DFT results

Crystal & Space group & Case & Functional & Result \\
\hline
BaTe$_{3}$O$_{7}$ & P2$_{1}$/c, no. 14 & at 300 K & r2SCAN & a-axis lattice thermal conductivity 1.1 W/(m K); κ$_{lat}$ (b axis) 0.96 W/(m K); κ$_{L}$ along c 1.2 W/(m K) \\
KSmHP$_{3}$O$_{10}$ & P$\bar{1}$, no. 2 & at 600 K & r2SCAN & lattice component of thermal conductivity (κ$_{l}$) 0.93 W/(m K); isotopically pure κ$_{ph}$ 0.93 W/(m K); lattice thermal conductivity κ$_{L}$ for 100 nm grains 0.87 W/(m K); phononic thermal diffusivity 0.35 mm²/s; constant-volume heat capacity 2.61 MJ/(m³ K); anharmonic phonon linewidth as a percentage of phonon frequency (weighted by heat capacity) 7.5 \\
Hg$_{2}$SnSiAs$_{4}$ & I$\bar{4}$, no. 82 & at 600 K & r²SCAN+rVV10 & a-axis lattice thermal conductivity 0.44 W/(m K); κ$_{lat}$ (b axis) 0.44 W/(m K); κ$_{L}$ along c 0.38 W/(m K) \\
zinc-blende MgS & - & at 300 K & r2SCAN & lattice component of thermal conductivity (κ$_{l}$) 43 W/(m K); isotopically pure κ$_{ph}$ 46 W/(m K); lattice thermal conductivity κ$_{L}$ for 100 nm grains 22 W/(m K); phononic thermal diffusivity 27 mm²/s; constant-volume heat capacity 1.60 MJ/(m³ K); anharmonic phonon linewidth as a percentage of phonon frequency (weighted by heat capacity) 0.63 \\
ZnNiFe4O8 & R3m & at 600 K & r²SCAN+U & lattice component of thermal conductivity (κ$_{l}$) 9.3 W/(m K); isotopically pure κ$_{ph}$ 9.3 W/(m K); lattice thermal conductivity κ$_{L}$ for 100 nm grains 5.4 W/(m K); phononic thermal diffusivity 2.6 mm²/s; constant-volume heat capacity 3.64 MJ/(m³ K); anharmonic phonon linewidth as a percentage of phonon frequency (weighted by heat capacity) 3.5 \\
Mg2PdF8 & C2/m & at 300 K & r2SCAN & lattice component of thermal conductivity (κ$_{l}$) 6.2 W/(m K); isotopically pure κ$_{ph}$ 6.2 W/(m K); lattice thermal conductivity κ$_{L}$ for 100 nm grains 4.4 W/(m K); phononic thermal diffusivity 2.1 mm²/s; constant-volume heat capacity 2.88 MJ/(m³ K); anharmonic phonon linewidth as a percentage of phonon frequency (weighted by heat capacity) 2.5 \\
Al$_{5}$C$_{3}$N & P6$_{3}$/mmc, no. 194 & at 300 K & r2SCAN & a-axis lattice thermal conductivity 17 W/(m K); κ$_{lat}$ (b axis) 17 W/(m K); κ$_{L}$ along c 16 W/(m K) \\
PtSnO$_{4}$ & I4$_{1}$md, no. 109 & at 300 K & r2SCAN & lattice component of thermal conductivity (κ$_{l}$) 19 W/(m K); isotopically pure κ$_{ph}$ 20 W/(m K); lattice thermal conductivity κ$_{L}$ for 100 nm grains 12 W/(m K); phononic thermal diffusivity 7.4 mm²/s; constant-volume heat capacity 2.61 MJ/(m³ K); anharmonic phonon linewidth as a percentage of phonon frequency (weighted by heat capacity) 0.84 \\
NiGaF$_{6}$ & R$\bar{3}$, no. 148 & at 300 K & r²SCAN+U & a-axis lattice thermal conductivity 9.6 W/(m K); κ$_{lat}$ (b axis) 9.6 W/(m K); κ$_{L}$ along c 14 W/(m K) \\
BiAuO$_{3}$ & Pnma, no. 62 & at 600 K & r²SCAN+rVV10 & a-axis lattice thermal conductivity 1.2 W/(m K); κ$_{lat}$ (b axis) 4.7 W/(m K); κ$_{L}$ along c 3.6 W/(m K) \\
β-Y$_{2}$NCl$_{3}$ & - & at 600 K & r2SCAN & lattice component of thermal conductivity (κ$_{l}$) 2.1 W/(m K); isotopically pure κ$_{ph}$ 2.1 W/(m K); lattice thermal conductivity κ$_{L}$ for 100 nm grains 1.7 W/(m K); phononic thermal diffusivity 1.2 mm²/s; constant-volume heat capacity 1.74 MJ/(m³ K); anharmonic phonon linewidth as a percentage of phonon frequency (weighted by heat capacity) 4.0 \\
LiSr2NH2 & Pnma & at 300 K & r2SCAN & a-axis lattice thermal conductivity 3.3 W/(m K); κ$_{lat}$ (b axis) 7.0 W/(m K); κ$_{L}$ along c 2.0 W/(m K) \\
BaAlGeF & P4/nmm & at 600 K & r2SCAN & lattice component of thermal conductivity (κ$_{l}$) 2.8 W/(m K); isotopically pure κ$_{ph}$ 2.8 W/(m K); lattice thermal conductivity κ$_{L}$ for 100 nm grains 2.2 W/(m K); phononic thermal diffusivity 1.5 mm²/s; constant-volume heat capacity 1.84 MJ/(m³ K); anharmonic phonon linewidth as a percentage of phonon frequency (weighted by heat capacity) 3.1 \\
Zn2Ge2As3P & C2 & at 600 K & r2SCAN & a-axis lattice thermal conductivity 8.5 W/(m K); κ$_{lat}$ (b axis) 8.9 W/(m K); κ$_{L}$ along c 8.6 W/(m K) \\
CdAs$_{2}$O$_{6}$ & P$\bar{3}$1m, no. 162 & at 300 K & r2SCAN & a-axis lattice thermal conductivity 15 W/(m K); κ$_{lat}$ (b axis) 15 W/(m K); κ$_{L}$ along c 6.5 W/(m K) \\
TlYTe$_{2}$ & R$\bar{3}$m, no. 166 & at 300 K & r²SCAN+rVV10 & a-axis lattice thermal conductivity 1.4 W/(m K); κ$_{lat}$ (b axis) 1.4 W/(m K); κ$_{L}$ along c 1.3 W/(m K) \\